Computed values

(010)-oriented monoclinic BiSbTe4 surface (space group C2/m, No. 12), 9.2 Å thick
functional: DFT-PBE
electron affinity: 3.97 eV

reidite (zirconium orthosilicate) (space group I4_1/a, No. 88), (001) slab, 5.3 Å thick
functional: DFT-PBE
electron affinity: 3.25 eV

aluminium arsenide, (110) slab, thickness ~14 Å, N replacing the outermost As atoms
functional: DFT-HSE06
electron affinity: 4.50 eV

(110)-oriented zinc-blende SiGe surface (space group F-43m, No. 216), 9.8 Å thick hydrogen-passivated film
functional: HSE06@PBE
electron affinity: 3.18 eV